Computed values

formula	space group	case	functional	result
Co1 W1 (10-10)	P6_3/mmc	spin-unpolarized	DFT (PBEsol)	work function 4.8 eV
Ba2CdTeO6	Fm-3m	-	r²SCAN+rVV10	volume 14 Å³ per atom